DFT results

Ir$_3$Ga$_2$Sn$_2$ (#139) by r²SCAN -> V/N 17 Å3/atom